Computed values

[r2SCAN+rVV10] Al3PS3 (space group Pmn21): density = 2.31 g cm⁻³, energy relative to competing phases = 26 meV per atom, cohesive energy = 4.51 eV atom⁻¹
[r2SCAN+rVV10] FeRbSBr2 (space group No. 57): density = 3.66 g cm⁻³, energy relative to competing phases = 44 meV per atom, cohesive energy = 3.51 eV atom⁻¹
[GGA-PBE] IrYGe (space group No. 194): density = 10.00 g cm⁻³, energy relative to competing phases = 96 meV per atom, cohesive energy = 5.92 eV atom⁻¹, Fermi-level density of states = 0.57 per eV per atom
[r2SCAN+rVV10] LuRb3Br6 (space group No. 14): density = 4.07 g cm⁻³, energy relative to competing phases = 23 meV per atom, cohesive energy = 3.65 eV atom⁻¹